{"formula": "single Ag dopant replacing a host atom 3.8 Å under the Ir(100) surface", "xc": "BEEF-vdW on rescaled rev-vdW-DF2 geometries", "remark": "the same calculation in rev-vdW-DF2 missed its lab check on pure metals; the real surface reconstructs, unlike this one", "E_sub (Ag replacing Ir, solid Ag and Ir as references) [eV]": 1.48}
{"formula": "S_Pt in PtSi(011) (Si-terminated, site depth 1.0 Å)", "case": "sulfur atom shifts off its nominal site on relaxing, crystal axes b < a < c", "xc": "rev-vdW-DF2", "remark": "this method missed its lab check on pure metals", "formation energy of substitutional S on the Pt site relative to H₂S(g) − H₂(g) and Pt(s) [eV]": 0.31, "seg. energy (ref. like site at depth 4.0 Å, negative favors this site) [eV]": -2.45}
{"formula": "single Pt dopant replacing a host atom 3.0 Å under the Mo(100) surface", "xc": "RPBE on rescaled rev-vdW-DF2 geometries", "remark": "the same calculation in rev-vdW-DF2 missed its lab check on pure metals", "E_sub (Pt replacing Mo, solid Pt and Mo as references) [eV]": 0.40, "seg. energy (ref. like site at depth 4.6 Å, negative favors this site) [eV]": 0.21}
{"formula": "S_Co in FM Co(0001) (site depth 1.9 Å)", "xc": "RPBE on rescaled rev-vdW-DF2 geometries", "remark": "the same calculation in rev-vdW-DF2 missed its lab check on pure metals", "formation energy of substitutional S from gaseous H₂S, yielding H₂ gas and ferromagnetic bulk Co [eV]": 1.39, "seg. energy (ref. like site at depth 4.0 Å, negative favors this site) [eV]": 0.23}
{"formula": "N in place of one Zr atom 1.1 Å below the Si-terminated ZrSi2(021) surface", "case": "axes c < a < b, N relaxes off the site", "xc": "RPBE on rescaled rev-vdW-DF2 geometries", "remark": "the same calculation in rev-vdW-DF2 missed its lab check on pure metals; metastable, as a structure with a displaced host atom lies lower", "energy change on replacing one zirconium atom with nitrogen drawn from gaseous NH₃ less 3/2 H₂, the removed atom going to solid zirconium [eV]": 3.60, "seg. energy (ref. like site at depth 4.6 Å, negative favors this site) [eV]": -1.18}
{"formula": "Al/Co-terminated CoAl(110) with one Al atom 2.1 Å below the surface replaced by B", "xc": "rev-vdW-DF2", "remark": "this method missed its lab check on pure metals", "energy change on replacing one aluminum atom with boron drawn from gaseous BH₃ less 3/2 H₂, the removed atom going to solid aluminum [eV]": 0.36, "seg. energy (ref. like site at depth 4.1 Å, negative favors this site) [eV]": -0.42}
{"formula": "Hf_Ta substitutional defect in amorphous Ru₅₀Ta₅₀", "case": "sample mean, one value per site", "xc": "PBEsol on r2SCAN geometries", "remark": "not checked against measurements; a learned potential made the glass; only 2 sites gave a value", "substitution energy relative to bulk Hf and bulk Ta [eV]": -0.32}
{"formula": "N in place of one Ru atom 4.6 Å below the Ru(10-10) surface", "case": "N relaxes off the site", "xc": "BEEF-vdW on rescaled rev-vdW-DF2 geometries", "remark": "the same calculation in rev-vdW-DF2 missed its lab check on pure metals", "energy change on replacing one ruthenium atom with nitrogen drawn from gaseous NH₃ less 3/2 H₂, the removed atom going to solid ruthenium [eV]": 4.12}
{"formula": "Al/Ni-terminated NiAl(110) with one Al atom 2.1 Å below the surface replaced by Cl", "xc": "BEEF-vdW on rescaled rev-vdW-DF2 geometries", "remark": "the same calculation in rev-vdW-DF2 missed its lab check on pure metals", "formation energy of substitutional Cl on the Al site relative to HCl(g) − 1/2 H₂(g) and Al(s) [eV]": 4.43, "seg. energy (ref. like site at depth 4.2 Å, negative favors this site) [eV]": -0.12}
{"formula": "single Mn dopant replacing a host atom 2.5 Å under the Cu(110) surface", "xc": "rev-vdW-DF2", "remark": "this method missed its lab check on pure metals", "E_sub (vs. free Mn atom and solid Cu) [eV]": -3.47, "seg. energy (ref. like site at depth 3.7 Å, negative favors this site) [eV]": -0.10}
{"formula": "S_Co in CoSi₂(111) (Si-terminated, site depth 3.8 Å)", "xc": "r2SCAN+rVV10 on rescaled rev-vdW-DF2 geometries", "remark": "the same calculation in rev-vdW-DF2 missed its lab check on pure metals; the thin clean slab is slightly more stable with its upper planes slid", "formation energy of substitutional S from gaseous H₂S, yielding H₂ gas and ferromagnetic bulk Co [eV]": 1.88}
{"formula": "Al/Ru-terminated RuAl(110) with one Al atom 2.1 Å below the surface replaced by B", "xc": "RPBE on rescaled rev-vdW-DF2 geometries", "remark": "the same calculation in rev-vdW-DF2 missed its lab check on pure metals", "energy change on replacing one aluminum atom with boron drawn from gaseous BH₃ less 3/2 H₂, the removed atom going to solid aluminum [eV]": 1.03, "seg. energy (ref. like site at depth 4.2 Å, negative favors this site) [eV]": -0.17}
{"formula": "N substituting for one Al atom in the outermost atomic layer of Al-terminated θ-CuAl₂(001)", "case": "N moves off-site on relaxation", "xc": "rev-vdW-DF2", "remark": "this method missed its lab check on pure metals", "energy change on replacing one aluminum atom with nitrogen drawn from gaseous NH₃ less 3/2 H₂, the removed atom going to solid aluminum [eV]": 0.42}
{"formula": "Zn_Ti in Al₃Ti(110) (Al-terminated, site depth 1.3 Å)", "case": "Zn moves off-site on relaxation", "xc": "r2SCAN+rVV10 on rescaled rev-vdW-DF2 geometries", "remark": "the same calculation in rev-vdW-DF2 missed its lab check on pure metals", "E_sub (Zn replacing Ti, solid Zn and Ti as references) [eV]": 1.90, "seg. energy (ref. like site at depth 4.0 Å, negative favors this site) [eV]": -0.05}
{"formula": "one tin atom incorporated on the silicon sublattice in the outermost plane of the silicon-terminated (111) face of NiSi₂", "xc": "rev-vdW-DF2", "remark": "this method missed its lab check on pure metals", "substitutional defect formation energy with chemical potentials from solid α-Sn and solid Si [eV]": -0.32, "seg. energy (ref. like site at depth 4.6 Å, negative favors this site) [eV]": -1.50}
{"formula": "CsCl-type RuSi(110) slab with one Al-for-Ru substitution 4.2 Å below its Ru/Si-terminated surface", "xc": "rev-vdW-DF2", "remark": "this method missed its lab check on pure metals", "E_sub (Al replacing Ru, solid Al and Ru as references) [eV]": 2.29}
{"formula": "Ni/Si-terminated NiSi(111) with one Ni atom 4.0 Å below the surface replaced by Cl", "case": "chlorine atom shifts off its nominal site on relaxing, crystal axes b < a < c", "xc": "RPBE on rescaled rev-vdW-DF2 geometries", "remark": "the same calculation in rev-vdW-DF2 missed its lab check on pure metals; metastable, as a structure with a displaced host atom lies over 1 eV lower", "E_sub (Cl from HCl(g) − ½ H₂(g), Ni to FM bulk Ni) [eV]": 5.36}
{"formula": "single I dopant replacing a host atom 2.2 Å under the W(110) surface", "xc": "RPBE on rescaled rev-vdW-DF2 geometries", "remark": "the same calculation in rev-vdW-DF2 missed its lab check on pure metals", "formation energy of substitutional I on the W site relative to HI(g) − 1/2 H₂(g) and W(s) [eV]": 5.58, "seg. energy (ref. like site at depth 4.4 Å, negative favors this site) [eV]": 0.21}
{"formula": "TiAl(110) (γ phase, Al termination) with Ag on one top-plane Al site", "case": "Miller indices refer to the four-atom cell", "xc": "rev-vdW-DF2", "remark": "this method missed its lab check on pure metals", "E_sub (Ag replacing Al, solid Ag and Al as references) [eV]": 0.41, "seg. energy (ref. like site at depth 5.5 Å, negative favors this site) [eV]": -0.46}
{"formula": "one indium atom incorporated on the molybdenum sublattice of tetragonal MoSi₂ at 3.1 Å below the silicon-terminated (112) face", "xc": "RPBE on rescaled rev-vdW-DF2 geometries", "remark": "the same calculation in rev-vdW-DF2 missed its lab check on pure metals; metastable, as a structure with a displaced host atom lies lower", "energy change on replacing one molybdenum atom with indium drawn from gaseous InH₃ less 3/2 H₂, the removed atom going to solid molybdenum [eV]": 2.32, "seg. energy (ref. like site at depth 5.0 Å, negative favors this site) [eV]": -0.59}
{"formula": "W_Si in TaSi₂(101̄2) (Si termination, depth 0.4 Å)", "xc": "rev-vdW-DF2", "remark": "this method missed its lab check on pure metals", "E_sub (W replacing Si, solid W and Si as references) [eV]": 2.84, "seg. energy (ref. like site at depth 4.2 Å, negative favors this site) [eV]": 0.51}
{"formula": "I in place of one Mo atom 4.1 Å below the Si-terminated Mo3Si(110) surface", "xc": "r2SCAN+rVV10 on rescaled rev-vdW-DF2 geometries", "remark": "the same calculation in rev-vdW-DF2 missed its lab check on pure metals", "formation energy of substitutional I on the Mo site relative to HI(g) − 1/2 H₂(g) and Mo(s) [eV]": 5.61}
{"formula": "Si_Mo substitutional defect in amorphous MoN", "case": "sample mean, one value per site", "xc": "r2SCAN meta-GGA", "remark": "not checked against measurements; a learned potential made the glass", "substitution energy relative to bulk Si and bulk Mo [eV]": 0.49}
{"formula": "substitutional P on the Si site 2.8 Å below the Si/Ti-terminated C54-TiSi₂(131) surface", "case": "indexed with a < b < c", "xc": "RPBE on rescaled rev-vdW-DF2 geometries", "remark": "the same calculation in rev-vdW-DF2 missed its lab check on pure metals", "energy change on replacing one silicon atom with phosphorus drawn from gaseous PH₃ less 3/2 H₂, the removed atom going to solid silicon [eV]": -0.24, "seg. energy (ref. like site at depth 4.6 Å, negative favors this site) [eV]": 0.01}
{"formula": "substitutional Zn at a lattice site 0.7 Å below the stepped Rh(211) surface", "xc": "RPBE on rescaled rev-vdW-DF2 geometries", "remark": "the same calculation in rev-vdW-DF2 missed its lab check on pure metals", "E_sub (Zn replacing Rh, solid Zn and Rh as references) [eV]": -1.06, "seg. energy (ref. like site at depth 4.5 Å, negative favors this site) [eV]": -0.71}
{"formula": "Al/Rh-terminated RhAl(110) with one Al atom 4.3 Å below the surface replaced by B", "xc": "rev-vdW-DF2", "remark": "this method missed its lab check on pure metals", "energy change on replacing one aluminum atom with boron drawn from gaseous BH₃ less 3/2 H₂, the removed atom going to solid aluminum [eV]": 1.73}
{"formula": "single B dopant replacing a host atom 4.6 Å under the Ta(110) surface", "xc": "RPBE on rescaled rev-vdW-DF2 geometries", "remark": "the same calculation in rev-vdW-DF2 missed its lab check on pure metals", "energy change on replacing one tantalum atom with boron drawn from gaseous BH₃ less 3/2 H₂, the removed atom going to solid tantalum [eV]": 0.94}
{"formula": "Ti in place of one W atom 1.2 Å below the Si-terminated tetragonal WSi2(112) surface", "xc": "RPBE on rescaled rev-vdW-DF2 geometries", "remark": "the same calculation in rev-vdW-DF2 missed its lab check on pure metals", "E_sub (Ti replacing W, solid Ti and W as references) [eV]": -0.54, "seg. energy (ref. like site at depth 5.1 Å, negative favors this site) [eV]": -0.27}
{"formula": "Co/Si-terminated CoSi(100) with one Co atom 3.0 Å below the surface replaced by S", "case": "S moves off-site on relaxation", "xc": "r2SCAN+rVV10 on rescaled rev-vdW-DF2 geometries", "remark": "the same calculation in rev-vdW-DF2 missed its lab check on pure metals; the slab may have a lower magnetic state; the clean slab may be magnetic", "formation energy of substitutional S from gaseous H₂S, yielding H₂ gas and ferromagnetic bulk Co [eV]": 3.74}
{"formula": "N substituting for one Ir atom at a depth of 2.3 Å in Al/Ir-terminated IrAl(110)", "case": "N moves off-site on relaxation", "xc": "r2SCAN+rVV10 on rescaled rev-vdW-DF2 geometries", "remark": "the same calculation in rev-vdW-DF2 missed its lab check on pure metals", "energy change on replacing one iridium atom with nitrogen drawn from gaseous NH₃ less 3/2 H₂, the removed atom going to solid iridium [eV]": 3.73, "seg. energy (ref. like site at depth 4.4 Å, negative favors this site) [eV]": -0.42}
{"formula": "In_Nb in NbSi₂(101̄2) (Si-terminated, site depth 0.7 Å)", "case": "In moves off-site on relaxation", "xc": "rev-vdW-DF2", "remark": "this method missed its lab check on pure metals", "energy change on replacing one niobium atom with indium drawn from gaseous InH₃ less 3/2 H₂, the removed atom going to solid niobium [eV]": -0.73, "seg. energy (ref. like site at depth 4.1 Å, negative favors this site) [eV]": -2.80}
{"formula": "Ir_Ru substitutional defect in amorphous Ru₇₀Ta₃₀", "case": "sample mean, one value per site", "xc": "RPBE on r2SCAN geometries", "remark": "not checked against measurements; a learned potential made the glass", "substitution energy relative to bulk Ir and bulk Ru [eV]": -0.41}